{"formula": "amorphous In-Ga-Zn oxide (In:Ga:Zn = 3:1:2)", "case": "Ga atom (bonded to 4 O at 1.84 to 1.89 Å), defect-free, quenched sample 2", "xc": "r2SCAN with semicore states", "remark": "such values missed their lab check; a learned potential made the glass", "⁷¹Ga quadrupolar coupling constant C_Q [MHz]": 30.2}
{"formula": "amorphous indium gallium zinc oxide with an atomic ratio of In:Ga:Zn = 1:3:2", "case": "Ga atom (bonded to 4 O; 3.45 Å from the defect) at an O vacancy holding one H (charge +1; as H on metal; the missing O was bonded to 3 Ga; nearest metals Ga at 1.7 Å, Ga at 2.0 Å, Ga at 2.2 Å, Ga at 3.5 Å and Ga at 3.5 Å)", "xc": "r2SCAN", "remark": "such values missed their lab check; a learned potential made the glass", "⁷¹Ga quadrupolar coupling constant C_Q [MHz]": -7.7, "quadrupolar asymmetry": 0.69}
{"formula": "amorphous indium gallium zinc oxide with an atomic ratio of In:Ga:Zn = 1:1:4", "case": "Ga atom (bonded to 4 O at 1.79 to 1.91 Å), pristine structure from quench run 1", "xc": "HSE06 on r2SCAN geometries", "remark": "such values missed their lab check; a learned potential made the glass", "⁷¹Ga quadrupolar coupling constant C_Q [MHz]": -26.7}
{"formula": "a-InGaZnO4 (low density, 4.75 g/cc)", "case": "Ga atom (bonded to 4 O at 1.83 to 1.86 Å) (the lower in coupling of 2 such), pristine structure from quench run 8", "xc": "LAK on r2SCAN geometries", "remark": "such values missed their lab check; a learned potential made the glass", "⁷¹Ga quadrupolar coupling constant C_Q [MHz]": -16.7}
{"formula": "amorphous indium gallium zinc oxide with an atomic ratio of In:Ga:Zn = 2:2:1", "case": "Ga atom (bonded to 4 O; 3.72 Å from the defect) at interstitial H (charge -1; as H on metal; nearest metals In at 1.8 Å, In at 2.1 Å, Ga at 3.3 Å, Zn at 3.4 Å and In at 3.6 Å)", "xc": "HSE06 on r2SCAN geometries", "remark": "such values missed their lab check; a learned potential made the glass; usually not the lowest form at this charge", "⁷¹Ga quadrupolar coupling constant C_Q [MHz]": -14.0}
{"formula": "amorphous In-Ga-Zn oxide (In:Ga:Zn = 1:3:6)", "case": "Ga atom (bonded to 4 O; to 5 O without the defect; 3.79 Å from the defect) at an O vacancy (charge +2; the missing O was bonded to 1 Ga and 2 Zn; nearest metals Ga at 1.8 Å, Zn at 2.6 Å, Zn at 3.0 Å, Zn at 3.3 Å and Zn at 3.5 Å)", "xc": "LAK on r2SCAN geometries", "remark": "such values missed their lab check; a learned potential made the glass; includes a lasting rearrangement of the glass", "⁷¹Ga quadrupolar coupling constant C_Q [MHz]": 17.3}
{"formula": "amorphous indium gallium zinc oxide with an atomic ratio of In:Ga:Zn = 2:1:2", "case": "Ga atom (bonded to 4 O; 3.61 Å from the defect) at an O vacancy (charge +2; the missing O was bonded to 1 In and 3 Zn; nearest metals Zn at 1.8 Å, Zn at 2.7 Å, In at 3.1 Å, Zn at 3.5 Å and Ga at 3.6 Å)", "xc": "HSE06 on r2SCAN geometries", "remark": "such values missed their lab check; a learned potential made the glass; includes a lasting rearrangement of the glass", "⁷¹Ga quadrupolar coupling constant C_Q [MHz]": -11.7}
{"formula": "amorphous indium gallium zinc oxide with an atomic ratio of In:Ga:Zn = 2:1:3", "case": "Ga atom (bonded to 4 O; 3.20 Å from the defect) at an O vacancy holding one H (charge -1; as H on metal; the missing O was bonded to 2 In, 1 Ga and 1 Zn; nearest metals In at 2.1 Å, Zn at 2.1 Å, Ga at 2.1 Å, In at 2.2 Å and Zn at 3.3 Å)", "xc": "r2SCAN", "remark": "such values missed their lab check; a learned potential made the glass; metals trap two of the electrons, and in HSE06 such forms are almost never as stable as charge +1; includes a lasting rearrangement of the glass; the sign means little, as η is near 1", "⁷¹Ga quadrupolar coupling constant C_Q [MHz]": -8.8, "quadrupolar asymmetry": 0.94}
{"formula": "Ga-Zn-O in the amorphous phase (Ga:Zn at. ratio 2:1)", "case": "Ga atom (bonded to 5 O at 1.87 to 2.25 Å), pristine structure from quench run 2", "xc": "HSE06 on r2SCAN geometries", "remark": "such values missed their lab check; a learned potential made the glass", "⁷¹Ga quadrupolar coupling constant C_Q [MHz]": 11.5}
{"formula": "amorphous Ga-Zn oxide (Ga:Zn = 5:1)", "case": "Ga atom (bonded to 4 O; 3.49 Å from the defect) at interstitial H (charge +1; as a hydroxyl; nearest metals Zn at 2.4 Å, Ga at 2.6 Å, Ga at 2.6 Å, Zn at 2.8 Å and Zn at 2.8 Å)", "xc": "HSE06 on r2SCAN geometries", "remark": "such values missed their lab check; a learned potential made the glass", "⁷¹Ga quadrupolar coupling constant C_Q [MHz]": 7.8}
{"formula": "Ga-Zn-O in the amorphous phase (Ga:Zn at. ratio 1:2)", "case": "Ga atom (bonded to 4 O at 1.82 to 1.91 Å), pristine structure from quench run 2", "xc": "r2SCAN with semicore states", "remark": "such values missed their lab check; a learned potential made the glass", "⁷¹Ga quadrupolar coupling constant C_Q [MHz]": 25.2}
{"formula": "amorphous indium gallium zinc oxide with an atomic ratio of In:Ga:Zn = 5:1:6", "case": "Ga atom (bonded to 4 O; 3.65 Å from the defect) at an O vacancy (charge +2; the missing O was bonded to 2 In and 1 Zn; nearest metals Zn at 2.1 Å, In at 2.4 Å, In at 2.4 Å, Zn at 3.0 Å and In at 3.3 Å)", "xc": "r2SCAN", "remark": "such values missed their lab check; a learned potential made the glass; includes a lasting rearrangement of the glass", "⁷¹Ga quadrupolar coupling constant C_Q [MHz]": -17.9, "quadrupolar asymmetry": 0.56}